Simulation summary

* hexagonal Cu1 Ga3 Ni1 Pd1 Y3 in P-6: r²SCAN near-Fermi-level density of states (DOS, window half-width ≈ 0.2 eV) 0.680 states/eV per atom
* tetragonal In2 Nb3 Zn1 in P4/mmm: GGA-PBEsol single-crystal elastic constant C44 94.87 GPa, VRH Poisson's ratio 0.324, aggregate compressional wave velocity VP 5.062 km s⁻¹, S-wave velocity of the polycrystalline material 2.584 km s⁻¹, elastic Debye temperature θD 330.4 K